First-principles data

Ta (elemental tantalum) (Im-3m), Nb_Ta / RPBE (remark: the same calculation in PBEsol missed its lab check) / isotropic elastic dipole (positive for lattice expansion) -0.2 eV
CaF2 (calcium difluoride) (Fm-3m), H_i, lowest-energy state along the hop path / HSE06 hybrid DFT (remark: a rival form or path lies close; not checked against measurements) / elastic dipole P at charge -1, Fermi level at the valence band maximum, with Pij = P δij (positive for expansion of the host) 4.5 eV
MgO (magnesium monoxide) (Fm-3m), Co_Mg, charge-state-specific ground-state geometry / r2SCAN meta-GGA (remark: the supercell may bias an open shell's anisotropy; a doubtful electronic state; not checked against measurements) / principal value of the isotropic elastic dipole tensor, P, for q = 0 (positive = expansive) 0.5 eV
diamond cubic Si (Fd-3m), interstitial Ta, in its lowest form at each charge / r2SCAN meta-GGA / elastic dipole P at charge +2, Fermi level at the valence band maximum, with Pij = P δij (positive for expansion of the host) 6.8 eV
fluorite-type cobalt disilicide, Pt_Co / RPBE (remark: not checked against measurements) / isotropic elastic dipole (positive for lattice expansion) 9.8 eV
B2 ruthenium monoaluminide (Pm-3m), Pd_Al / r2SCAN meta-GGA (remark: not checked against measurements) / isotropic elastic dipole (positive for lattice expansion) 3.7 eV
bcc molybdenum, Pt_Mo / RPBE (remark: the same calculation in PBEsol missed its lab check) / isotropic elastic dipole (positive for lattice expansion) -0.1 eV
CaF2-type nickel disilicide, P_Si / RPBE (remark: not checked against measurements) / isotropic elastic dipole (positive for lattice expansion) 1.2 eV
beta-nickel monoaluminide, Zr_Al / r2SCAN meta-GGA (remark: not checked against measurements) / isotropic elastic dipole (positive for lattice expansion) 11.5 eV
body-centered cubic columbium, Ga_Nb / RPBE (remark: the same calculation in PBEsol missed its lab check) / isotropic elastic dipole (positive for lattice expansion) -2.9 eV
face-centered cubic gold, Cd_Au / r2SCAN meta-GGA (remark: the same calculation in PBEsol missed its lab check) / isotropic elastic dipole (positive for lattice expansion) 1.7 eV
fcc iridium (Fm-3m), Ag_Ir / RPBE (remark: the same calculation in PBEsol missed its lab check) / isotropic elastic dipole (positive for lattice expansion) 5.5 eV